Crystal; Symmetry; System; Functional; Remark; Result
cubic SrHfO3; Pm-3m; at 5 GPa; RPBE; -; lowest optical phonon at the zone centre (negative if imaginary) 60.69 cm⁻¹
GaAl2BN4; Pm; -; PET-OMat-S (machine-learned potential); -; lowest optical phonon at the zone centre (negative if imaginary) -89.39 cm⁻¹
Ba2CaWO6; I4/m; -; LDA; -; "lowest optical phonon at the zone centre (negative if imaginary) 47.97 cm⁻¹; mean electronic relative permittivity 4.625; long-wavelength refractive index (mean over directions) 2.151; birefringence (extraordinary less ordinary index) 0.018"
Au₃Cu₃In₂Sn; #156; -; SevenNet-0 (machine-learned potential); doubtful: it relaxed to a cell whose proportions differ from the given one's by over 8%; lowest optical phonon at the zone centre (negative if imaginary) 17.39 cm⁻¹
As₆Ga₂In₅N; #160; -; PET-OMAD-S (machine-learned potential); -; lowest optical phonon at the zone centre (negative if imaginary) 24.73 cm⁻¹
In₆LaLi; #123; +3% [110] uniaxial strain; MACE-MPA-0 (machine-learned potential); -; lowest optical phonon at the zone centre (negative if imaginary) 41.62 cm⁻¹
Zn2NCl; P3m1; +2% biaxial strain in the (0001) plane, other dimensions held; LDA; -; lowest optical phonon at the zone centre (negative if imaginary) 77.84 cm⁻¹
AgHfMgTl; #216; -; r2SCAN; -; lowest optical phonon at the zone centre (negative if imaginary) 88.75 cm⁻¹
CaCdS₃Zn; #156; biaxially strained by +2% in the (0001) plane; PBE; -; "lowest optical phonon at the zone centre (negative if imaginary) 39.97 cm⁻¹; mean electronic relative permittivity 5.274; long-wavelength refractive index (mean over directions) 2.296"
ordered CdS₀.₄Se₀.₂Te₀.₄; #160; -; Stillinger-Weber (force field); -; lowest optical phonon at the zone centre (negative if imaginary) 36.13 cm⁻¹
MoS2; -; sheet, +1.6% uniaxial strain in its plane, at right angles to a shortest lattice vector, other dimensions held; REBO (force field); -; lowest optical phonon at the zone centre (negative if imaginary) 281.7 cm⁻¹
hcp Cd; P63/mmc; -; LDA; -; lowest optical phonon at the zone centre (negative if imaginary) 40.16 cm⁻¹
wurtzite magnesium sulfide; -; -; PBE; -; lowest optical phonon at the zone centre (negative if imaginary) 89.24 cm⁻¹
AsFe₂O₆Sb; #160; -; MACE-MPA-0 (machine-learned potential); not the ground state; lowest optical phonon at the zone centre (negative if imaginary) 38.60 cm⁻¹
O₉Pb₂SnZr₃; #123; -; MACE-MPA-0 (machine-learned potential); -; lowest optical phonon at the zone centre (negative if imaginary) -165.4 cm⁻¹
CdCu₄MnSe₈Si₂; #6; -; PET-OMat-S+D3(BJ) (machine-learned potential); -; lowest optical phonon at the zone centre (negative if imaginary) 34.57 cm⁻¹